Computed values

MACE-MPA-0 (machine-learned potential) gives a neutral Co-on-Hf antisite (site 2 of 2) in Hf3ZrCo4 (R-3m) (32-atom cell, from the pure elements) a defect formation energy of 1.1 eV.
r²SCAN predicts that the Ni_{Co} defect in Co-Au-Sn compound Co2AuSn4 (R-3m) (site fraction 1/8) has a lattice constant a of 4.170 Å, a lattice constant c of 26.99 Å, a mean distance from the doped site to its 8 nearest neighbours of 2.652 Å and a change in volume per atom of 0.214 %.
HSE predicts that the (111) surface of Ni2As (Fm-3m) (15.6 Å film) has a work function of 4.8 eV.
r²SCAN+D3(BJ)-ATM predicts that a (110)-oriented surface of RbAlO2 (rubidium aluminum oxide) (I-42d) (slab thickness = 11.9 Å) has an ionization energy of 4.9 eV.
r²SCAN+D3(BJ) predicts that In3GaAsSb3 (11-20) (R3m) (slab thickness = 11.2 Å) has an ionization energy of 4.8 eV.
HSE gives LaMnSbO6 (11-20) (P312) (slab thickness = 10.2 Å) a theoretical band gap of 3.2 eV.
r²SCAN gives the V_{O}^0 defect in La2Y2O (lanthanum yttrium oxide) (P4/mmm) (calculated in a cell of 30 atoms) a largest shift of a host atom of 0.141 Å.
BEEF-vdW gives a (100)-oriented surface of SnPtO4 (tin platinum oxide) (Cmmm) (slab thickness = 6.5 Å) an electron affinity of 6.7 eV.